DFT results

Q: What does PBEsol+D3(BJ) give for SrAl3Ga (I-4m2)?
A: The density of states within about 0.4 eV of the Fermi level is 0.265 states/eV per atom.

Task: estimate the PBEsol result for Pd₂AuSn₂ (P3m1, #156) (remark: doubtful).
Answer: density of states within about 0.4 eV of the Fermi level 0.323 states/eV per atom

Task: estimate the r²SCAN+D3(BJ)-ATM result for Ba substituting for Th in ThOs2B2 (Fddd) (1 in 6).
Answer: density of states within about 0.4 eV of the Fermi level 0.298 states/eV per atom

Task: estimate the revPBE result for a substitutional As impurity at the Si site (AsSi) (next to 6 Mn and 3 Ta) in TaMnSi (P31m, #157) (sublattice concentration 1/9).
Answer: density of states within about 0.4 eV of the Fermi level 0.682 states/eV per atom, spin polarisation near the Fermi level 12.19 %, net spin moment of the cell 5.649 μB and largest spin moment on one atom 0.742 μB